Computed values

Within EV93, the neutral Zr self-interstitial (Zrᵢ) in K₃ZrNb₂O₉ in P-3m1, No. 164 (30-atom host supercell) is found to have a N(E) within ~0.4 eV of EF of 0.222 states/eV per atom. A substitutional Ge impurity at the Al site (Ge_{Al}) (site 1 of 4) in Ga₄Al₄N₇P in Pm, No. 6 (1 in every 8 substituted) was studied in MACE-MPA-0 (machine-learned potential), where its ΔE_sub equals 2.61 eV. MgLaCuGa₂ in I-4m2, No. 119 was studied in r²SCAN, where its formation energy per atom equals -0.46 eV/atom. A (010)-oriented surface of Rb₂P₂MnS₆ in P2₁/c, No. 14 (6.1 Å slab) was studied in LDA, where its ionization potential (IP) equals 4.07 eV. A neutral H interstitial in InGa2AlSb4 in I-42m (32-atom cell, from the pure elements) was studied in r²SCAN, where its formation energy E_f equals 1.47 eV. Within DD-r²SCANH, BaSrSn2Se4 in P2/m is found to have a calculated widest gap in the density of states around EF of 1.787 eV and a calculated gap between the highest occupied and lowest unoccupied levels of 1.787 eV. A (100)-oriented surface of Sr₂NiO₃Cl in P4/nmm, No. 129 (9.5 Å slab) was studied in PBEsol+DMFT, where its largest lasting magnetic moment of any d shell in the paramagnetic regime equals 1.159 μB, its largest instantaneous d-electron local moment equals 1.504 μB and its quasiparticle mass renormalization equals 3.272. Within PET-MAD-S 1.6+D3(BJ) (machine-learned potential), Cs2PtF4BrCl in I4mm is found to have a Voigt–Reuss–Hill shear modulus of 10.71 GPa, a VRH-averaged elastic modulus E of 27.36 GPa, a highest Γ-point phonon frequency of the simulation cell of 549.2 cm⁻¹, a Poisson's ratio (Hill) of 0.277, a longitudinal sound velocity vl (polycrystalline) of 2.555 km s⁻¹ and a transverse wave speed cT in a polycrystalline solid of 1.420 km s⁻¹. A two-dimensional structure of BSe in Fmm2, No. 42 (thickness of 2 layers) was studied in LDA, where its cleavage energy equals 0.12 J m-2. Within r²SCAN, a (100)-oriented surface of RhAl₈ in I4/mmm, No. 139 (12.6 Å slab) is found to have a N(E) within ~0.2 eV of EF of 0.426 states/eV per atom. Within HSE, neutral Cu at an interstitial site (Cuᵢ) in ordered Cd₀.₁₂₅Zn₀.₈₇₅Se₀.₂₅Te₀.₇₅ in Pmm2, No. 25 (pure-element reservoirs, 32-atom supercell) (remark: doubtful: it includes the strain energy of another functional's geometry) is found to have a formation energy E_f of 2.35 eV. Zr₄NiS₈ in C2/m, No. 12 was studied in r²SCAN+rVV10, where its N(E) within ~0.4 eV of EF equals 0.328 states/eV per atom. A sheet of Hf3Zr2S8Te2 was studied in HISS, where its calculated widest gap in the density of states around EF equals 0.887 eV and its calculated gap between the highest occupied and lowest unoccupied levels equals 0.887 eV. A substitutional Sn impurity at the In site (Sn_{In}) (next to 3 As and 1 P) in In₄Ga₃P₃As₄ in Cm, No. 8 (1 in every 12 substituted) was studied in HSE, where its calculated widest gap in the density of states around EF equals 0.539 eV and its calculated gap between the highest occupied and lowest unoccupied levels equals 0.000 eV. Within rVV10, a sheet of ZrSnS2Se2 in Pmn21 (1 layer) is found to have a calculated VBM–CBM gap of 0.22 eV. Within GGA-PBEsol, a substitutional Sn impurity at the As site (Sn_{As}) in La₂Pd₂PAsO₂ in P4mm, No. 99 (1 in every 4 substituted) is found to have a N(E) within ~0.4 eV of EF of 0.370 states/eV per atom.